{"formula": "BiNiLaO", "sg": "P4/nmm", "case": "(110) surface, slab: large", "xc": "RPBE", "adsorption energy of atomic hydrogen at the GGA-RPBE level [eV]": -0.56}
{"formula": "Mn7Fe", "sg": "Fm-3m", "case": "(111) surface", "xc": "RPBE", "remark": "relaxed again into space group I4/mmm, with a volume 12% smaller than its try's", "adsorption energy of atomic hydrogen at the GGA-RPBE level [eV]": -0.71, "CH3 adsorption energy (RPBE) [eV]": 0.27, "E_ads(H) − E_ads(CH3) (RPBE) [eV]": -0.97}
{"formula": "CrFe11Si4", "sg": "P4mm", "case": "(101) surface, slab: large", "xc": "RPBE", "adsorption energy of atomic hydrogen at the GGA-RPBE level [eV]": -0.70, "CH3 adsorption energy (RPBE) [eV]": 0.44, "E_ads(H) − E_ads(CH3) (RPBE) [eV]": -1.14}
{"formula": "TaTi5N6", "sg": "C2/m", "xc": "RPBE", "adsorption energy of atomic hydrogen at the GGA-RPBE level [eV]": -0.29, "OH adsorption energy (RPBE) [eV]": -1.184, "E_ads(H) − E_ads(OH) (RPBE) [eV]": 0.89}
{"formula": "Ru2CuO6", "sg": "P321", "case": "(10-10) surface", "xc": "RPBE", "adsorption energy of atomic hydrogen at the GGA-RPBE level [eV]": -0.87, "CH3 adsorption energy (RPBE) [eV]": 0.48, "E_ads(H) − E_ads(CH3) (RPBE) [eV]": -1.35}
{"formula": "Zr7N8", "sg": "P-1", "xc": "RPBE", "adsorption energy of atomic hydrogen at the GGA-RPBE level [eV]": -0.09, "OH adsorption energy (RPBE) [eV]": -1.176, "E_ads(H) − E_ads(OH) (RPBE) [eV]": 1.08}
{"formula": "Pt3Li2B", "sg": "P4332", "case": "(111) surface, slab: large", "xc": "RPBE", "adsorption energy of atomic hydrogen at the GGA-RPBE level [eV]": -0.96, "adsorption energy of atomic sulfur at the GGA-RPBE level [eV]": -2.118, "RPBE adsorption energy of H relative to that of S [eV]": 1.16}
{"formula": "TaFeB", "sg": "P-62m", "case": "(11-21) surface", "xc": "RPBE", "adsorption energy of atomic hydrogen at the GGA-RPBE level [eV]": -0.959}
{"formula": "SnNiDy", "sg": "Pnma", "case": "(101) surface", "xc": "RPBE", "adsorption energy of atomic hydrogen at the GGA-RPBE level [eV]": -0.73, "CO adsorption energy (RPBE) [eV]": -1.836, "E_ads(H) − E_ads(CO) (RPBE) [eV]": 1.10}
{"formula": "Zn4Pt2Sr", "sg": "P42/mnm", "case": "(100) surface", "xc": "RPBE", "adsorption energy of atomic hydrogen at the GGA-RPBE level [eV]": -0.02}
{"formula": "Ir3GdB2", "sg": "P6/mmm", "case": "(10-11) surface", "xc": "RPBE", "remark": "relaxed again to a c axis 7% longer than its try's", "adsorption energy of atomic hydrogen at the GGA-RPBE level [eV]": -0.93, "adsorption energy of atomic sulfur at the GGA-RPBE level [eV]": -2.067, "RPBE adsorption energy of H relative to that of S [eV]": 1.14}
{"formula": "MnPt", "sg": "P4/mmm", "case": "(101) surface", "xc": "RPBE", "adsorption energy of atomic hydrogen at the GGA-RPBE level [eV]": -0.40, "CH3 adsorption energy (RPBE) [eV]": 0.82, "E_ads(H) − E_ads(CH3) (RPBE) [eV]": -1.22}
{"formula": "Ni2PuSi2", "sg": "I4/mmm", "case": "(103) surface", "xc": "RPBE", "adsorption energy of atomic hydrogen at the GGA-RPBE level [eV]": -0.31, "CO adsorption energy (RPBE) [eV]": -1.233, "E_ads(H) − E_ads(CO) (RPBE) [eV]": 0.92}
{"formula": "BaAuAl2Ge", "sg": "I4mm", "xc": "RPBE", "adsorption energy of atomic hydrogen at the GGA-RPBE level [eV]": -0.39}
{"formula": "Ga3ZnZr3", "sg": "C2/m", "xc": "RPBE", "adsorption energy of atomic hydrogen at the GGA-RPBE level [eV]": -0.358}
{"formula": "NiLaAs2", "sg": "I-4m2", "case": "(110) surface", "xc": "RPBE", "adsorption energy of atomic hydrogen at the GGA-RPBE level [eV]": 0.37, "adsorption energy of atomic sulfur at the GGA-RPBE level [eV]": -0.372, "RPBE adsorption energy of H relative to that of S [eV]": 0.74}
{"formula": "Sn6Co4Gd", "sg": "I-42m", "case": "(001) surface", "xc": "RPBE", "adsorption energy of atomic hydrogen at the GGA-RPBE level [eV]": -0.52, "OH adsorption energy (RPBE) [eV]": -0.58, "E_ads(H) − E_ads(OH) (RPBE) [eV]": 0.06}
{"formula": "Ti3WC4", "sg": "R-3m", "case": "(01-18) surface", "xc": "RPBE", "adsorption energy of atomic hydrogen at the GGA-RPBE level [eV]": -0.17, "adsorption energy of atomic nitrogen at the GGA-RPBE level [eV]": 0.29, "RPBE adsorption energy of H relative to that of N [eV]": -0.46}
{"formula": "Ta2ZrC2", "sg": "R-3m", "case": "(01-15) surface", "xc": "RPBE", "adsorption energy of atomic hydrogen at the GGA-RPBE level [eV]": -1.23}
{"formula": "Zr3Si", "sg": "P42/n", "xc": "RPBE", "remark": "−1.17 eV on another face", "adsorption energy of atomic hydrogen at the GGA-RPBE level [eV]": -0.94}
{"formula": "Zn3PdTb4", "sg": "P4/mmm", "case": "(104) surface", "xc": "RPBE", "adsorption energy of atomic hydrogen at the GGA-RPBE level [eV]": -0.56}
{"formula": "HoAsSe", "sg": "Pnma", "case": "(100) surface", "xc": "RPBE", "adsorption energy of atomic hydrogen at the GGA-RPBE level [eV]": 0.69}
{"formula": "fcc Pr", "sg": "Fm-3m", "xc": "RPBE", "adsorption energy of atomic hydrogen at the GGA-RPBE level [eV]": -0.71, "adsorption energy of atomic oxygen at the GGA-RPBE level [eV]": -2.49, "RPBE adsorption energy of H relative to that of O [eV]": 1.78}
{"formula": "InCuDy", "sg": "P-62m", "case": "(11-21) surface", "xc": "RPBE", "adsorption energy of atomic hydrogen at the GGA-RPBE level [eV]": -0.72}
{"formula": "ZrMnSi", "sg": "Pnma", "case": "(101) surface", "xc": "RPBE", "adsorption energy of atomic hydrogen at the GGA-RPBE level [eV]": -0.92, "adsorption energy of atomic nitrogen at the GGA-RPBE level [eV]": -2.12, "RPBE adsorption energy of H relative to that of N [eV]": 1.203}
{"formula": "In3Ni2Ca3", "sg": "C2/m", "case": "(001) surface, slab: large", "xc": "RPBE", "adsorption energy of atomic hydrogen at the GGA-RPBE level [eV]": -0.449}
{"formula": "Nb10C7", "sg": "C2/m", "case": "(10-1) surface, slab: large", "xc": "RPBE", "adsorption energy of atomic hydrogen at the GGA-RPBE level [eV]": -0.821}
{"formula": "Rh12Y2Si7", "sg": "P-3", "xc": "RPBE", "adsorption energy of atomic hydrogen at the GGA-RPBE level [eV]": -0.67, "CO adsorption energy (RPBE) [eV]": -1.877, "E_ads(H) − E_ads(CO) (RPBE) [eV]": 1.21}
{"formula": "Co3ZrB2", "sg": "P6/mmm", "case": "(10-11) surface, slab: large", "xc": "RPBE", "adsorption energy of atomic hydrogen at the GGA-RPBE level [eV]": -0.672}
{"formula": "Sn3CuZr5", "sg": "P63/mcm", "case": "(10-10) surface", "xc": "RPBE", "adsorption energy of atomic hydrogen at the GGA-RPBE level [eV]": -0.94, "OH adsorption energy (RPBE) [eV]": -1.77, "E_ads(H) − E_ads(OH) (RPBE) [eV]": 0.83}
{"formula": "Zr3As", "sg": "P42/n", "case": "(101) surface, slab: large", "xc": "RPBE", "adsorption energy of atomic hydrogen at the GGA-RPBE level [eV]": -1.05}
{"formula": "Bi2Pd3S2", "sg": "C2/m", "case": "(001) surface", "xc": "RPBE", "adsorption energy of atomic hydrogen at the GGA-RPBE level [eV]": 0.55}